amorphous In-Ga-Zn oxide (In:Ga:Zn = 2:1:2), O atom (neighbours Zn at 2.05 Å (which has 4 O), In at 2.16 Å (5 O), In at 2.28 Å (5 O), In at 2.38 Å (5 O); 2.35 Å from the defect) with the most spin in its sphere at interstitial H (charge 0; as H on metal; nearest metals Zn at 1.7 Å, In at 2.0 Å, Zn at 3.1 Å, In at 3.2 Å and Ga at 3.3 Å) by LAK on r2SCAN geometries (remark: a learned potential made the glass; the structure isn't a minimum in HSE06; this form is never the stable one in HSE06) -> s contribution to the local spin moment in the PAW sphere 0.005 electrons, α minus β p-electron population in the atom's PAW sphere 0.184 electrons
gaseous ZrH2, name: zirconium dihydride by ωB97M-V//ωB97X-D3(BJ) -> ground state multiplicity M 3
Si-terminated bare CoSi<sub>2</sub>(111) surface (outermost trilayer Si-Co-Si), N atom (in C8H24N4Ta; bonded to 2 C and Ta; one of 3 alike) of reacted Ta(NMe2)5 (split into C8H24N4Ta (on Co and Si) and C2H6N (on Si)), coverage 0.91 per nm² by r2SCAN ΔSCF on r2SCAN+rVV10 geometries (remark: its lab check passed, but had no case like this; other products may be lower) -> N 1s BE (vs. E<sub>F</sub>, one-point calibration to experiment) 398.00 eV
model SiOCH: methylated a-SiO<sub>2</sub>, 2.8 Si-CH<sub>3</sub> nm⁻², 1.4 OH nm⁻², tricarbonyl(trimethylenemethane)ruthenium adsorbed on a full inhibitor layer of butyl(dimethylamino)dimethylsilane (bound by SiMe2(nBu)(NMe2) + H* → SiC6H15* + C2H7N; 0.7 per nm²), 1.45 nm² cell by ωB97M-V//r2SCAN+rVV10 (remark: not checked against measurements; one patch of a glass that a learned potential made; the slab may have a lower form) -> ΔE<sub>ads</sub> for the molecularly adsorbed state (negative = stable) -0.70 eV
non-polar Pbcn phase of Hf<sub>0.5</sub>Zr<sub>0.5</sub>O<sub>2</sub> with 12.5% of the cations replaced by Y and 12.5% by Ta, stress-free, one quasi-random Hf12Zr12Y4Ta4O64 cell by r2SCAN+rVV10 -> cell volume divided by the number of cation sites 36.83 Å³
Ge(100)-(2×1), with one OH and one H on each dimer, and every OH on the same side of the row, band of the O-H stretch of hydrogen-bonded OH bonded to Ge (one mode per cell) at the reacting site after the step O-H* + Hf(NEtMe)4 → O-Hf(NEtMe)3* + HNEtMe, 1.3 nm² cell by DFT-PBEsol (remark: not checked against measurements; the product may have lower forms; rough, from few k-points) -> in-plane infrared intensity I<sub>x</sub> + I<sub>y</sub> per cell 960 km/mol
(010)-oriented monoclinic ZrO<sub>2</sub> between two (001)-oriented TiN electrodes with O added at an areal density of 5.5 nm⁻², O atom (bonded to 4 Zr at 2.20 to 2.23 Å; 4.4 Å into the monoclinic ZrO2(010) from the electrode's outer plane) in a stack by LAK ΔSCF on r2SCAN geometries (remark: atoms' shifts narrowly missed their lab check; one small model of the interface; the oxide's binding energies are probably too high) -> O 1s BE (vs. E<sub>F</sub>, calibrated to one measured line) 530.52 eV
the aqueous reaction HF + Si(OH)3(NHSiF3) → SiF3(NH2) + SiF(OH)3, undissociated molecules at 1 mol/L in pure water, no explicit solvent by LC-ωPBE-D3(BJ)/SMD//B3LYP-D4 (remark: checked against only a few measurements; the continuum hydrates HF too weakly) -> reaction Gibbs energy Δ<sub>r</sub>G at 25 °C -75.3 kJ mol⁻¹